{"compound": "wurtzite magnesium telluride", "method": "r²SCANh", "theoretical E_g (direct) [eV]": 3.65, "experiment": "band gap = 3.49 eV (β, wurtzite, direct)"}